Q: What does r2SCAN+rVV10 give for the (0001) surface of Si9C9F [P-3m1, #164]?
A: The E_vac − E_VBM (semilocal DFT) is 8.20 eV and the depth of the conduction band minimum below the vacuum level in semilocal DFT is 6.16 eV.

Task: estimate the r²SCAN result for Tm2CuAl [P4/mmm] (remark: 4f moments left out).
Answer: net spin moment 0.00 μ_B/atom

Q: What does the study of doping limits (r2SCAN, against HSE06's band edges) give for Bi4CaO9 [P2/c, #13]?
A: The p-type doping limit relative to the valence band maximum is 1.04 eV.

Task: estimate the GW (G0W0 from r2SCAN) result for MoBTe3 [P-3m1, #164] (start: r²SCAN).
Answer: theoretical energy gap 1.23 eV

Q: What does r²SCAN give for GaTi4N2 [Cmcm, #63]?
A: The surface formation energy of the most favourable termination of the easiest face at the N-rich extreme is 1.82 J/m2 and the work function of the most stable termination of the lowest-energy surface in the N-rich limit is 3.83 eV.

Q: What does r2SCANh give for K2NiC4N4 [P21/c, #14]?
A: The theoretical energy gap is 4.36 eV.

Q: What does r2SCAN+rVV10 give for CsInS2 [C2/c]?
A: The theoretical density is 4.11 g cm⁻³, the formation energy ΔEcp relative to the most competing phases is -62 meV atom⁻¹ and the cohesive energy (E_coh) is 3.61 eV/atom.

Q: What does an optimally tuned hybrid (PBE-based, with a spin-orbit correction) give for SrGeN2 [I-42d, #122]?
A: The theoretical Eg^dir − Eg (optimally tuned hybrid) is 0.00 eV.

Q: What does HSE give for Mg2SrN2 [P-3m1, #164]?
A: The net spin moment is 0.00 μ_B/atom.

Task: estimate the r²SCAN result for ZnY18Ca12Ge18 [R-3m, #166] (remark: the magnetic order is undecided).
Answer: maximum on-site magnetic moment 0.07 Bohr magnetons, magnetization 0.03 T and absolute spin polarisation at the Fermi level 41 %

Q: What does r²SCAN give for Pd3LaSe4 [Pm-3n, #223]?
A: The G is 28 GPa and the E is 75 GPa.

Q: What does r²SCAN give for the (011) surface of La5Tl2 [Pnma]?
A: The adsorption energy of the undissociated CH4 molecule with the r²SCAN meta-GGA is -0.20 eV.

Q: What does r2SCAN+rVV10 give for the (100) surface of Ba2Sb [I4/mmm, #139]?
A: The surface energy is 0.55 J/m2.

Q: What does r²SCAN give for TiPbTeO6 [P312, #149]?
A: The E_f is -1.93 eV/atom.

Q: What does r²SCAN give for the (201) surface of IrNb [P4/mmm, #123]?
A: The surface energy is 2.72 J/m2.

Q: What does RPBE give for the (001) surface of Fe2Mn2GeAs [Pmma, #51] (slab: large)?
A: The E_ads(H) from RPBE is 0.34 eV, the ΔE_ads(CO) at the RPBE level is -0.95 eV and the ΔE(*H) − ΔE(*CO) (GGA-RPBE) is 1.29 eV.

Q: What does the study of doping limits (r2SCAN+rVV10, against HSE06's band edges) give for Mg5InAl9Te20 [I-4]?
A: The n-type dopability limit below the conduction-band minimum (CBM) is 0.88 eV, the p-type doping limit relative to the valence band maximum is 0.93 eV and the doping limit (lesser of n-type and p-type) is 0.88 eV.

Task: estimate the PBE0 result for Na7EuBe8SiO4(AsO4)7 [C2] (remark: the magnetic order is undecided).
Answer: maximum on-site magnetic moment 6.77 Bohr magnetons and magnetization 0.12 T

Task: estimate the r²SCAN result for Pt7Ni3 [C2/m, #12].
Answer: net spin moment 0.49 μ_B/atom

Q: What does r²SCAN give for the (011) surface of TaRbTeO6 [Imma, #74]?
A: The surface energy is 0.91 J/m2.

In the lab, ZnGeP2 (I-42d) shows a density of 4.175 g/cm³ (chalcopyrite).
Q: What does r²SCAN give for chalcopyrite ZnGeP2 [I-42d]?
A: The theoretical density is 4.17 g cm⁻³, the formation energy ΔEcp relative to the most competing phases is -40 meV atom⁻¹ and the cohesive energy (E_coh) is 3.32 eV/atom.

Task: estimate the r²SCAN result for InKO2 [P63/mmc, #194].
Answer: net spin moment 0.00 μ_B/atom

Q: What does r²SCAN give for SnAu4Co4Mn5 [Cmmm, #65]?
A: The E_f is -0.19 eV/atom.

Q: What does HSE give for BeCu2SiSe2S2 [C2, #5]?
A: The theoretical energy gap is 2.29 eV.